Calculated properties

Within DFT-HSE06, V_OH defect (one H inside an O vacancy) in a-In-Ga-Zn-O with In:Ga:Zn = 2:3:1 (site-averaged, N = 4, first shell 2 In + 2 Ga, E_C − E_F = 0, w.r.t. ½O₂ and ½H₂) (remark: a learned potential made the glass; not checked against measurements; some of its traps are shallow in r2SCAN, and may ionise in a larger cell) is found to have an energy of formation for charge state -1 of 4.79 eV.